Calculated properties

* AgPd₅InSb [I4mm, #107]: PET-OMAD-S (machine-learned potential) highest Γ-point phonon frequency of the simulation cell 182.2 cm-1